* Cu2Te (Cmcm), +1% biaxial strain in the (010) plane: HSE06+D3(BJ) density of states N(E) averaged over approximately EF ± 0.2 eV 0.301 states/eV per atom
* TiPt2Al (No. 123): HSE06 (remark: without LO-TO splitting) top zone-centre optical mode 364 cm-1
* Y3Au2Ag3 (No. 189), +3% uniaxial strain along [11-20]: r²SCAN average lateral strain -0.997 %
* Nb2Fe3Co (No. 194), at 4 GPa: PBEsol total magnetic moment per atom 0.35 μB per atom
* Ag3InSnBi (No. 146), +1.5% shear strain between [0001] and [1-100]: r²SCAN (remark: doubtful: the cells may differ in a second way, such as a distortion that only some of them made, so their differences needn't come from the stated change) average nearest-neighbor distance 2.932 Å, minimum first-shell distance around In 3.041 Å, longest In–neighbour distance in the first coordination sphere 3.604 Å
* Nb2Sn (No. 194): LDA (remark: doubtful: it includes the strain energy of another functional's geometry) heat of formation -0.03 eV per atom
* BaLi2O2 (No. 141): rigid-ion Morse (force field) K0 49 GPa
* InSb3S2Te4 (No. 6): SevenNet-0+D3(BJ) (machine-learned potential) (remark: without LO-TO splitting) top zone-centre optical mode 224 cm-1
* MgCd3O4 (No. 65), Immm order: HSE06 calculated band gap 1.34 eV
* CoPd5 (No. 65): LDA density of states N(E) averaged over approximately EF ± 0.2 eV 1.524 states/eV per atom, spin polarisation of the electronic states near the Fermi level -53.27 %, max. atomic spin moment ms 2.074 μ_B
* HfSHCl (No. 160): optB86b-vdW direction-averaged hole mass mh (harmonic mean) 0.829 m_0
* SbAlB2P4 (No. 156): PET-MAD-S 1.6 (machine-learned potential) heat of formation -0.06 eV per atom
* NiAu2 (No. 65): r²SCAN (remark: doubtful: two programs disagree under PBEsol) density of states N(E) averaged over approximately EF ± 0.2 eV 0.972 states/eV per atom
* YbPo (No. 225): HSE06 calculated band gap 1.26 eV
* PtIrGeSi (No. 6), -0.75% biaxial strain in the (010) plane: rev-vdW-DF2 density of states N(E) averaged over approximately EF ± 0.2 eV 0.155 states/eV per atom, E_strained − E_unstrained 1.640 meV per atom, mean in-plane stress σ∥ (positive = tensile) -2.303 GPa
* Ag3VSe4 (No. 44): r²SCAN density of states N(E) averaged over approximately EF ± 0.4 eV 0.243 states/eV per atom, spin polarisation of the electronic states near the Fermi level 8.35 %, max. atomic spin moment ms 0.745 μ_B
* Zr3NiLiCuAl3 (P-62c), at 6 GPa: MACE-MPA-0 (machine-learned potential) mean atomic volume 15.7 Å^3/atom
* Cu2CoGaSe4 (No. 42), spins parallel: LDA density of states N(E) averaged over approximately EF ± 0.4 eV 0.615 states/eV per atom, spin polarisation of the electronic states near the Fermi level -16.79 %, max. atomic spin moment ms 1.400 μ_B
* V2O5 (No. 55), +4.5% shear strain between [010] and [001]: PBEsol (remark: doubtful: it relaxed to a cell whose proportions differ from the given one's by over 8%) calculated band gap 1.18 eV; vs experiment: unstrained V2O5 (Pmmn): band gap = 2.3 eV
* MgAl2GeO6 (No. 164): LDA calculated band gap 0.19 eV
* TaNb2W3Al2 (C2): PBEsol calculated band gap 0.00 eV
* Si2ZrGeO8 (I-42m): HSE06@PBE calculated direct band gap 5.583 eV
* Nb3CN2 (No. 71), +3% shear strain between [010] and [001]: PBEsol calculated band gap 0.00 eV
* VCoFe (No. 129): LDA density of states N(E) averaged over approximately EF ± 0.2 eV 0.969 states/eV per atom, spin polarisation of the electronic states near the Fermi level -28.56 %, max. atomic spin moment ms 1.816 μ_B
* Ge4SeTe3 (Cm), -2.4% biaxial strain in the (001) plane: PET-OMAD-S (machine-learned potential) mean atomic volume 24.6 Å^3/atom
* Fe3CoNi4 (No. 12): PBEsol (remark: doubtful) total magnetic moment per atom 1.49 μB per atom
* AsO (No. 15), at 3 GPa: rev-vdW-DF2 mean atomic volume 15.5 Å^3/atom
* ZrZn2Sb (No. 119): PBEsol K0 105 GPa
* Ba2GaNbO6 (No. 123), -1.6% uniaxial strain along [100]: PBEsol (remark: without LO-TO splitting) top zone-centre optical mode 681 cm-1
* Zr2SnS6 (No. 164), -3.6% biaxial strain in the (0001) plane, other dimensions held: r2SCAN+D3(BJ) effective mass of electrons 0.48 m_0
* Co10CuRu (No. 8): r²SCAN (remark: doubtful: it includes the strain energy of another functional's geometry) heat of formation 0.10 eV per atom
* Pb3Hg3S4Te2 (P3m1): r²SCAN heat of formation -0.28 eV per atom